DFT results

HfCl2IBr (Pc, No. 7) by DFT (LDA) (remark: doubtful: it includes the strain energy of another functional's geometry) -> energy of mixing from HfCl2Br2 and HfCl2I2 in the P2/c structure 2.614 meV/atom